First-principles data

Q: What does r2SCAN give for a (100)-oriented NiSi surface [No. 62] (MnP-type structure, axes b < a < c, 15.3 Å slab, with a stepped cut in a cell of 6.49 × 6.49 Å at 118°, on one of the slab's two faces, for the Si atom 0.42 Å below the outermost atom) (remark: may depend on the slab's thickness)?
A: The Bader charge is 0.20 e and the shortest Si-Ni distance is 2.221 Å.

Task: estimate the PBEsol result for diffusion of the interstitial Cu along the Σ5 (210)[001] symmetric tilt grain boundary in rock-salt TiN (remark: not checked against measurements).
Answer: segregation energy from the same defect in bulk TiN (negative if bound) -6.98 eV

Q: What does ωB97X-D3(BJ) give for the gas-phase ligand exchange Sn(N(CH3)2)4 + Zn(C2H5)2 → Sn(N(CH3)2)3(C2H5) + Zn(N(CH3)2)(C2H5)?
A: The Sn-C distance (new bond in the first product) is 2.13 Å, the Sn-C Mayer bond order (new bond in the first product) is 1.03, the Hirshfeld charge on the Sn in the first product is 0.62 e, the Zn-N distance (new bond in the second product) is 1.82 Å, the Zn-N Mayer bond order (new bond in the second product) is 0.98 and the Hirshfeld charge on the Zn in the second product is 0.50 e.

Q: What does HSE06 on r2SCAN geometries give for an O atom (bonded to 2 Ga and 2 Zn; 3.64 Å from the defect) at interstitial H (charge -1; as a hydroxyl; nearest metals Zn at 2.4 Å, Ga at 2.4 Å, Ga at 2.4 Å, Zn at 2.5 Å and Ga at 2.6 Å) in amorphous Ga-Zn oxide (Ga:Zn = 2:1) (remark: such values missed their lab check; a learned potential made the glass; metals trap two of the electrons; includes a lasting rearrangement of the glass)?
A: The quadrupole coupling C_Q of ¹⁷O is 3.58 MHz.